AMSET without the carriers' screening of phonons (r2SCAN's bands fitted to HSE06's, with spin-orbit coupling) run on Hg2BeTe3 (space group Cmc21) finished: peak power factor with electrons at 600 K by AMSET along the best axis = 4.7 μW/(cm K²), conductivity with 10¹⁹ electrons per cm³ at 600 K by AMSET = 287 S/cm, mobility with 10¹⁹ electrons per cm³ at 600 K by AMSET = 179 cm²/(V s)